Computed values

r²SCAN run on Os4CoWSc2B2 (No. 123) finished: bulk modulus = 231 GPa
r²SCAN run on AlBO3 (No. 15) finished: formation energy = -2.91 eV/atom
r2SCAN+DMFT at 600 K with a fixed double counting, paramagnetic run on AlCo2Fe6 (No. 148), double counting: fixed, bands: r2scan, kelvin: 600 finished: paramagnet's gap by DMFT = 0.0 eV, paramagnet's largest lasting local moment along one axis by DMFT = 1.80 μB, largest instantaneous local moment along one axis by DMFT = 2.33 μB
r²SCAN run on Ta5ZrC2 (No. 12) finished: net magnetic moment = 0.00 μB/atom
r2SCAN+rVV10 run on Au2S (No. 64), ISPIN = 1 finished: formation energy = -0.04 eV/atom
r2SCAN+rVV10 run on FeY4As4O (No. 11) finished: volume = 21.8 Å³/atom
r2SCAN+rVV10 run on Mn3V4LiK8H24 (No. 221) finished: net magnetic moment = 0.50 μB/atom
r2SCAN+rVV10 run on RbBC8 (Pm) finished: net magnetic moment = 0.00 μB/atom
diffusion Monte Carlo on cohesion (with LDA's fixed nodes) run on KP3I4 (No. 14) finished: cohesive energy by diffusion Monte Carlo = 2.42 eV per atom
r2SCAN+rVV10 run on BiAg2GeO5 (No. 2) finished: density = 7.10 g/cm³, cohesive energy = 4.05 eV/atom
r²SCAN run on HfInZnN3 (No. 36) finished: net magnetic moment = 0.00 μB/atom
r²SCAN run on Al20Mo2Ca (No. 227) finished: shear modulus = 56.1 GPa, Young's modulus = 142 GPa
HSE06 run on Cd17Br32 (No. 166) finished: theoretical least direct gap = 1.83 eV
r²SCAN run on MgMo2CN2 (R-3m) finished: shear modulus = 189 GPa, Young's modulus = 467 GPa
HSE06 run on TiCuLa2O6 (No. 13) finished: theoretical least direct gap = 2.65 eV, density = 6.12 g/cm³, energy above competing phases = 97 meV/atom
G0W0@r2SCAN, with r2SCAN's spin-orbit correction run on Bi2YCs3Se6 (No. 12), light: 520, lifetime: 1, gap: G0W0, bands: semilocal finished: theoretical band gap in the cell = 2.17 eV